NaSrP [P-62m]
functional: PET-OMAD-S (machine-learned potential)
arithmetic mean of the Voigt and Reuss shear moduli: 28.36 GPa
VRH-averaged elastic modulus E: 68.16 GPa
second-order elastic constant C11: 69.75 GPa
second-order elastic constant C12: 19.22 GPa
second-order elastic constant C13: 20.79 GPa
second-order elastic constant C33: 83.29 GPa

Hf2ZrWN4 [Pmm2]
functional: PET-MAD-S 1.6 (machine-learned potential)
arithmetic mean of the Voigt and Reuss shear moduli: 181.9 GPa
VRH-averaged elastic modulus E: 439.4 GPa
Poisson's ratio (Hill): 0.208
polycrystalline longitudinal sound velocity: 6.204 km s⁻¹
isotropic aggregate VS: 3.768 km s⁻¹
Debye temperature ΘD from the average sound velocity: 554.9 K

MgScCuSn [F-43m]
functional: DFT-PBEsol
arithmetic mean of the Voigt and Reuss shear moduli: 31.23 GPa
VRH-averaged elastic modulus E: 82.29 GPa
second-order elastic constant C11: 100.1 GPa
second-order elastic constant C12: 62.67 GPa
second-order elastic constant C44: 44.02 GPa
intraband plasma frequency ωp (isotropic average): 3.696 eV

Sr3Ca3CoCu2Al3 [Cm]
functional: SevenNet-0 (machine-learned potential)
arithmetic mean of the Voigt and Reuss shear moduli: 8.01 GPa
VRH-averaged elastic modulus E: 21.32 GPa
ω_max(Γ) of the simulation cell: 275.3 cm⁻¹
ΔH_mix relative to SrCaCuAl (R3m) and SrCaCoAl (R3m): 0.412 meV per atom
Poisson's ratio (Hill): 0.330
polycrystalline longitudinal sound velocity: 3.286 km s⁻¹

ZrCuGe [P4/nmm]
functional: SevenNet-l3i5 (machine-learned potential)
arithmetic mean of the Voigt and Reuss shear moduli: 47.33 GPa
VRH-averaged elastic modulus E: 127.5 GPa
second-order elastic constant C11: 179.1 GPa
second-order elastic constant C12: 103.8 GPa
second-order elastic constant C13: 120.6 GPa
second-order elastic constant C33: 220.4 GPa

ordered Al0.75Ga0.25P0.25As0.75 [R3m]
functional: DFT-PBEsol
arithmetic mean of the Voigt and Reuss shear moduli: 41.82 GPa
VRH-averaged elastic modulus E: 105.7 GPa
second-order elastic constant C11: 137.7 GPa
second-order elastic constant C12: 46.29 GPa
second-order elastic constant C13: 38.60 GPa

TaIrPtNi [Pmmm]
functional: MACE-MPA-0 (machine-learned potential)
arithmetic mean of the Voigt and Reuss shear moduli: 142.3 GPa
VRH-averaged elastic modulus E: 368.1 GPa
Poisson's ratio (Hill): 0.294
polycrystalline longitudinal sound velocity: 5.211 km s⁻¹
isotropic aggregate VS: 2.817 km s⁻¹
Debye temperature ΘD from the average sound velocity: 383.7 K

Sc2Ge2S7 [C2/m]
functional: MACE-MPA-0 (machine-learned potential)
arithmetic mean of the Voigt and Reuss shear moduli: 21.87 GPa
VRH-averaged elastic modulus E: 57.88 GPa
Poisson's ratio (Hill): 0.323
polycrystalline longitudinal sound velocity: 5.379 km s⁻¹
isotropic aggregate VS: 2.749 km s⁻¹
Debye temperature ΘD from the average sound velocity: 318.0 K

magnesium boron nitride (Mg3BN3) [P4/mmm]
functional: MACE-MPA-0 (machine-learned potential)
arithmetic mean of the Voigt and Reuss shear moduli: 50.19 GPa
VRH-averaged elastic modulus E: 127.3 GPa
second-order elastic constant C11: 225.4 GPa
second-order elastic constant C12: -4.15 GPa
second-order elastic constant C13: 47.07 GPa
second-order elastic constant C33: 195.4 GPa

ordered ZnS0.25Se0.5Te0.25 [Amm2]
functional: Stillinger-Weber (force field)
arithmetic mean of the Voigt and Reuss shear moduli: 34.15 GPa
VRH-averaged elastic modulus E: 89.63 GPa
Poisson's ratio (Hill): 0.312
polycrystalline longitudinal sound velocity: 4.955 km s⁻¹
isotropic aggregate VS: 2.589 km s⁻¹
Debye temperature ΘD from the average sound velocity: 300.7 K

Ba3SeTe2 [Immm]
functional: PET-MAD-S 1.6 (machine-learned potential)
arithmetic mean of the Voigt and Reuss shear moduli: 19.99 GPa
VRH-averaged elastic modulus E: 49.78 GPa
Poisson's ratio (Hill): 0.245
polycrystalline longitudinal sound velocity: 3.435 km s⁻¹
isotropic aggregate VS: 1.996 km s⁻¹
Debye temperature ΘD from the average sound velocity: 191.0 K

Nb2VMo [F-43m]
functional: PET-OMAD-S (machine-learned potential)
arithmetic mean of the Voigt and Reuss shear moduli: 32.46 GPa
VRH-averaged elastic modulus E: 91.70 GPa
second-order elastic constant C11: 252.1 GPa
second-order elastic constant C12: 136.4 GPa
second-order elastic constant C44: 21.59 GPa
Poisson's ratio (Hill): 0.413

HfSn3S5Se3 [R3m]
functional: DFT-PBEsol
arithmetic mean of the Voigt and Reuss shear moduli: 23.11 GPa
VRH-averaged elastic modulus E: 57.60 GPa
second-order elastic constant C11: 74.22 GPa
second-order elastic constant C12: 23.02 GPa
second-order elastic constant C13: 17.96 GPa

Ta3Ru [Fm-3m]
functional: PET-OMAD-S (machine-learned potential)
arithmetic mean of the Voigt and Reuss shear moduli: 90.86 GPa
VRH-averaged elastic modulus E: 239.8 GPa
second-order elastic constant C11: 356.5 GPa
second-order elastic constant C12: 154.2 GPa
second-order elastic constant C44: 84.58 GPa
Poisson's ratio (Hill): 0.320

TaRe2MoP4 [P3m1]
functional: PET-OMAD-S (machine-learned potential)
arithmetic mean of the Voigt and Reuss shear moduli: 88.96 GPa
VRH-averaged elastic modulus E: 236.9 GPa
second-order elastic constant C11: 279.4 GPa
second-order elastic constant C12: 181.1 GPa
second-order elastic constant C13: 201.9 GPa
second-order elastic constant C33: 442.4 GPa

CdZn5STe3Se2 [Cm]
functional: PET-OMAD-S (machine-learned potential)
arithmetic mean of the Voigt and Reuss shear moduli: 23.26 GPa
VRH-averaged elastic modulus E: 60.96 GPa
ω_max(Γ) of the simulation cell: 300.0 cm⁻¹
ΔH_mix relative to CdZn5SSe5 (Cm) and CdZn5STe5 (Cm): 13.28 meV per atom
Poisson's ratio (Hill): 0.310
polycrystalline longitudinal sound velocity: 3.914 km s⁻¹

MgHf2Sn [P4/mmm]
functional: PET-MAD-S 1.6 (machine-learned potential)
arithmetic mean of the Voigt and Reuss shear moduli: 52.65 GPa
VRH-averaged elastic modulus E: 132.4 GPa
second-order elastic constant C11: 138.9 GPa
second-order elastic constant C12: 79.81 GPa
second-order elastic constant C13: 60.42 GPa
second-order elastic constant C33: 139.3 GPa

FePt2Pd [P4/mmm]
functional: PET-OMat-S (machine-learned potential)
remark: not the ground state
arithmetic mean of the Voigt and Reuss shear moduli: 66.73 GPa
VRH-averaged elastic modulus E: 176.0 GPa
second-order elastic constant C11: 292.3 GPa
second-order elastic constant C12: 70.78 GPa
second-order elastic constant C13: 126.4 GPa
second-order elastic constant C33: 223.0 GPa

TiRuO3 [R-3]
functional: DFT-PBEsol
arithmetic mean of the Voigt and Reuss shear moduli: 76.57 GPa
VRH-averaged elastic modulus E: 208.2 GPa
second-order elastic constant C11: 366.5 GPa
second-order elastic constant C12: 221.2 GPa
second-order elastic constant C13: 206.6 GPa

CsKCd2AsP [C2/m]
functional: PET-MAD-S 1.6 (machine-learned potential)
arithmetic mean of the Voigt and Reuss shear moduli: 20.41 GPa
VRH-averaged elastic modulus E: 50.14 GPa
ω_max(Γ) of the simulation cell: 280.1 cm⁻¹
ΔH_mix relative to CsKCd2P2 (P-3m1) and CsKCd2As2 (P-3m1): 1.920 meV per atom
Poisson's ratio (Hill): 0.228
polycrystalline longitudinal sound velocity: 3.610 km s⁻¹

MnFe2Co [I4/mmm]
functional: MEAM (force field)
arithmetic mean of the Voigt and Reuss shear moduli: 60.02 GPa
VRH-averaged elastic modulus E: 162.3 GPa
second-order elastic constant C11: 214.5 GPa
second-order elastic constant C12: 166.3 GPa
second-order elastic constant C13: 159.3 GPa
second-order elastic constant C33: 254.6 GPa

ordered NaAlS1.5Te0.5 [C2]
functional: DFT-PBEsol
arithmetic mean of the Voigt and Reuss shear moduli: 12.49 GPa
VRH-averaged elastic modulus E: 33.17 GPa
Poisson's ratio (Hill): 0.328
polycrystalline longitudinal sound velocity: 4.220 km s⁻¹
isotropic aggregate VS: 2.138 km s⁻¹
Debye temperature ΘD from the average sound velocity: 245.4 K

Cu2TlGaS4 [I-4]
functional: DFT-PBEsol
arithmetic mean of the Voigt and Reuss shear moduli: 28.77 GPa
VRH-averaged elastic modulus E: 76.66 GPa
second-order elastic constant C11: 99.26 GPa
second-order elastic constant C12: 64.31 GPa
second-order elastic constant C13: 64.71 GPa
second-order elastic constant C33: 99.25 GPa

Pt3GeSi2 [Cm]
functional: PET-OMat-S (machine-learned potential)
arithmetic mean of the Voigt and Reuss shear moduli: 22.97 GPa
VRH-averaged elastic modulus E: 64.93 GPa
Poisson's ratio (Hill): 0.414
polycrystalline longitudinal sound velocity: 3.623 km s⁻¹
isotropic aggregate VS: 1.390 km s⁻¹
Debye temperature ΘD from the average sound velocity: 183.9 K